PBE0-D3(BJ)//ωB97X-D3(BJ) gives the electron-induced heterolytic cleavage MoO2F2 → MoO2F⁺ + F⁻ in the gas phase (remark: not checked against measurements) an Eth (thermochemical, 0 K) of 11.92 eV.
r2SCAN-D4//ωB97X-D3(BJ) predicts that the gas-phase dissociative electron attachment e⁻ + BEt2Cl → BEt2⁻ + Cl (remark: not checked against measurements) has an Eth (thermochemical, 0 K) of 5.17 eV.
ωB97M-V//ωB97X-D3(BJ) predicts that the gas-phase dissociative ionization e⁻ + BrCN → CN⁺ + Br + 2 e⁻ (parent molecule: cyanogen bromide) has an Eth (thermochemical, 0 K) of 17.79 eV.
ωB97M-V//ωB97X-D3(BJ) gives the electron-induced heterolytic cleavage HfCl2(OH) → HfCl(OH)⁺ + Cl⁻ in the gas phase (remark: not checked against measurements) an Eth (thermochemical, 0 K) of 8.63 eV.
r2SCAN-D4//ωB97X-D3(BJ) predicts that the gas-phase dissociative ionization e⁻ + 2-C5F8 → C2F5 + CF3CC⁺ (rearranged) + 2 e⁻ (parent molecule: octafluoro-2-pentyne) has an Eth (thermochemical, 0 K) of 15.06 eV.
PBE0-D3(BJ)//ωB97X-D3(BJ) gives the reaction SiH2BrI(g) + e⁻ → SiH2I⁺(g) + Br(g) + 2e⁻ (remark: not checked against measurements) an Eth (thermochemical, 0 K) of 11.53 eV.
B2GP-PLYP-D3(BJ)//ωB97X-D3(BJ) predicts that dissociative electron ionisation of isolated Ru(OH)4 (products: Ru(OH)3, OH⁺, 2 e⁻) (remark: not checked against measurements) has an Eth (thermochemical, 0 K) of 15.85 eV.
PBE0-D3(BJ)//ωB97X-D3(BJ) gives the gas-phase DEA pathway from XeF2 to F plus a XeF⁻ ion consisting of weakly bound subunits (remark: not checked against measurements) an Eth (thermochemical, 0 K) of -0.94 eV.